Calculations on lanthanum sulfochloride (P4/nmm) with r²SCAN+rVV10 shifted to the HSE06 gap yield an onset of direct absorption at 1 per μm of 4.05 eV, a calculated onset above band gap of 0.31 eV, an onset of direct absorption at 10 per μm of 4.14 eV, a direct absorption at 589 nm of 0.00 per μm and an efficiency of an ideal solar cell 0.5 μm thick by direct absorption of 0.0 %. With DFT (r2SCAN), we obtain for chromium orthoniobate (Pbcn) a mean spins with what they induce (Cr) of 2.94 μB.